O at the asymmetric 33.6° grain boundary (-2 -13 5)/(-3 -3 2) (Σ33) in bcc Mo (lowest arrangement found, 5.73 solute atoms per nm²) was studied in r²SCAN (remark: a lower structure may exist), where its nearest-neighbor O-Mo distance (shortest) equals 1.96 angstrom, its mean Bader charge Q$_B$ per O impurity atom equals -1.18 e and its mean volume of the Voronoi polyhedra centred on solute oxygen atoms equals 11.5 Å3.